Calculated properties

Compound	Symmetry	Case	Functional	Result
SrSnTeO$_6$	P312	(11$\bar{2}$0) slab, d$_{slab}$ = 8.0 Å	DFT (r2SCAN)	CBM depth below vacuum 4.87 eV
NbRu$_3$Ge$_2$	P4/mmm	(110) slab, d$_{slab}$ = 4.2 Å	DFT (PBEsol)	density of electronic states g(E) within roughly 0.2 eV on either side of the Fermi level 1.048 states/eV per atom
H$_2$Cd$_2$O$_3$	P$\bar{3}$m1	-	HISS	theoretical minimum direct band gap 3.096 eV
Hf3ZrSeTe7	Cm	sheet, 1 layer	r2SCAN+D3(BJ)	density of electronic states g(E) within roughly 0.2 eV on either side of the Fermi level 0.140 states/eV per atom
Cs2CaF4	I4/mmm	(001) surface, 22.1 Å film	DFT (PBEsol)	IP 6.06 eV
ordered Cd$_{0.8}$Zn$_{0.2}$Se$_{0.2}$Te$_{0.8}$	Cm	(010) slab, d$_{slab}$ = 6.7 Å	hybrid DFT (HSE06)	surface energy per unit area 0.26 J/m²
HfTe	P$\bar{6}$m2	-	hybrid DFT (HSE06)	density of electronic states g(E) within roughly 0.2 eV on either side of the Fermi level 0.099 states/eV per atom
Ag$_2$PbBr$_4$	C2/m	-	DFT (r2SCAN)	minimum nearest-neighbour distance 2.633 angstrom